La2Ag3Al5 (Ibam, no. 72) by r2SCAN -> volume-normalized absorption cross section of a small nanosphere in water (400–700 nm) 17 μm²/μm³, volume-normalized absorption cross section of a small nanosphere in water (700–1350 nm) 7.4 μm²/μm³
Ca2CuZn7 (P-4m2, no. 115) by r2SCAN -> average Ca Bader charge 1.40 e, average Cu Bader charge -0.39 e, average Zn Bader charge -0.34 e
HfCuAl2 (Cmcm, no. 63) by r2SCAN -> free-carrier plasma energy without interband screening 3.53 eV, unscreened plasma energy (minimum over polarisation directions) 3.27 eV, ħω of the lowest plasmon 16.37 eV, αs (opaque sample) 45 %, visible light transmittance of a 10 nm film 27 %, spectral width of the hyperbolic regime 0.00 eV
BaPdBi (P-6m2, no. 187) by r2SCAN+rVV10 -> Fermi-level DOS projected onto Ba 5d orbitals (per eV per Ba atom) 0.42, Fermi-level DOS projected onto Pd 4d orbitals (per eV per Pd atom) 0.49, Fermi-level DOS projected onto Bi 6s orbitals (per eV per Bi atom) 0.018, Fermi-level DOS projected onto Bi 6p orbitals (per eV per Bi atom) 1.03
chromium ditelluride (CrTe2) (P63/mmc, no. 194) by r2SCAN+rVV10 -> electronic density of states N(EF) with SO coupling 0.45 per eV per atom
CsSmP4O12 (P21/c, no. 14) by r2SCAN -> bulk modulus 60 GPa
RhIrIn4 (P4/mmm, no. 123) by r2SCAN -> average Rh Bader charge -0.79 e, average Ir Bader charge -1.20 e, average In Bader charge 0.50 e
TiPt3Zn2 (P4/mmm) by r2SCAN -> density of electronic states at εF 0.36 per eV per atom
Zn2GaSn (I-42d, no. 122) by r2SCAN -> density of electronic states at εF 0.32 per eV per atom
Hf2ZrTaN (P4/mmm, no. 123) by r2SCAN -> interband imaginary permittivity ε″ at 3 eV 14, interband imaginary permittivity ε″ at 5 eV 7.0
vanadium dioxide (VO2) (Pnma, no. 62) by r2SCAN+U -> onset of opposite-spin states below the top of the valence band 1.48 eV, opposite-spin conduction band edge above the CBM 0.85 eV
AgGeTe2 (Pmn21) by r2SCAN+rVV10 -> ωp 2.97 eV, root-mean-square Fermi velocity 4.56 ×10⁵ m/s, ρλ 31.0 ×10⁻¹⁶ Ω m², lowest free-carrier plasma energy 0.79 eV, maximum Drude plasma frequency 4.76 eV, ρλ product along the best axis 14.2 ×10⁻¹⁶ Ω m²
K4BiF (Cmcm, no. 63) by r2SCAN+rVV10 -> shortest K–F distance 2.55 Å, shortest K–Bi distance 3.64 Å
PbMg(CO3)2 (R-3, no. 148) by HSE06 -> computed Eg^dir 5.95 eV, computed band gap in the presence of spin-orbit coupling 5.19 eV, computed Eg^dir (with SOC) 5.31 eV
InGa3N4 (P-43m) by r2SCAN shifted to the HSE06 gap -> n∞ 2.35, high-frequency dielectric constant 5.51, RI at 589 nm 2.59, direct absorption edge (α = 1 μm⁻¹) 2.16 eV, computed onset energy in excess of the band gap Eg 0.01 eV, direct absorption edge (α = 10 μm⁻¹) 3.20 eV
Ti4ZnSi7 (I-4m2, no. 119) by r2SCAN -> average atomic basin volume of titanium from Bader analysis 9.9 Å3, average atomic basin volume of zinc from Bader analysis 13.4 Å3, average atomic basin volume of silicon from Bader analysis 17.0 Å3
Tl2Ca2PuO6 (C2/m, no. 12) by r2SCAN -> formation energy from the elements -2.37 eV atom⁻¹
NiPaIrO6 (P42nm, no. 102) by r2SCAN+U shifted to the HSE06 gap -> n∞ 2.62, high-frequency dielectric constant 6.88, RI at 589 nm 3.03, long-wavelength birefringence 0.017, Δn at 589 nm 0.015, direct absorption edge (α = 1 μm⁻¹) 1.67 eV
AgBe4SbO7 (P63mc, no. 186) by r2SCAN with spin–orbit coupling -> valence-band spin splitting 0.00 meV, spin splitting ΔCB 0.00 meV
Ca4ZnGa2 (R-3m, no. 166) by r2SCAN -> shortest Ca–Ga distance 3.13 Å, shortest Ca–Zn distance 3.16 Å
Rh2MoAl (P4/mmm, no. 123) by r2SCAN -> bulk modulus 252 GPa
Cs3NaPu2Br9 (P-3m1, no. 164) by r2SCAN+U -> V/N 39.3 Å³/atom
ordered Hf0.5Ti1.5Zn (P4/mmm, no. 123) by r2SCAN -> free-carrier plasma energy without interband screening 3.18 eV, unscreened plasma energy (minimum over polarisation directions) 1.76 eV, ħω of the lowest plasmon 15.90 eV, Q_LSP (−ε′/ε″) at 633 nm 0.09, αs (opaque sample) 42 %, visible light transmittance of a 10 nm film 25 %
Ba3PuSe7 (Imm2, no. 44) by r2SCAN+rVV10 -> average Ba Bader charge 1.44 e, average Pu Bader charge 1.84 e, average Se Bader charge -0.88 e
Ca3AuIn3Sn2 (P-62m) by HSE06 -> computed band gap 0.00 eV
FeInF5 (Immm, no. 71) by r2SCAN+U -> ΔE_hull 88 meV atom⁻¹, theoretical density 4.17 g cm⁻³
Ti12CuSn3 (Pmmm) by r2SCAN -> average Ti Bader charge 0.60 e, average Cu Bader charge -1.83 e, average Sn Bader charge -1.81 e
Li2MgPdF6 (P1, no. 1) by r2SCAN shifted to the HSE06 gap -> n∞ 1.52, high-frequency dielectric constant 2.30, RI at 589 nm 1.53, long-wavelength birefringence 0.102, Δn at 589 nm 0.112, νd 49
Hf3Si (I4/mmm, no. 139) by r2SCAN -> interband imaginary permittivity ε″ at 3 eV 18, interband imaginary permittivity ε″ at 5 eV 9.7
Mg5Zn24 (I-43m, no. 217) by r2SCAN -> free-carrier plasma energy without interband screening 5.46 eV, ħω of the lowest plasmon 12.04 eV, Q_LSP (−ε′/ε″) at 633 nm 1.1, αs (opaque sample) 17 %, visible light transmittance of a 10 nm film 12 %, interband ε2 averaged over 800–2500 nm 83
Sc2TaMn5B2 (P4/mbm) by r2SCAN -> ρλ along the worst axis 45.5 ×10⁻¹⁶ Ω m², transport spin polarization Pt 39 %
CaAuIn3 (P21/m) by r2SCAN -> V/N 25.3 Å³/atom